According to DFT-r2SCAN, the (011) surface of GeB₃ (Imma) (terminated by 2 B, with GeB₃ beneath) has a tensile surface stress averaged over directions of 0.0 N/m. According to DFT-r2SCAN, the (101) surface of SrMgPt (Pnma) (SrPt-terminated, with Sr beneath) has a work function of 2.60 eV. At the DFT-r2SCAN level, the (101̄0) surface of LaAuIn (P6̄2m) (La-terminated, with Au beneath) shows a surface energy of 1.09 J/m2. According to r²SCAN+U, the (110) surface of Sr₃CoRuO₆ (C2/c) (Sr-terminated, with O and O beneath, from the bulk band edges) has an electron affinity of 2.05 eV.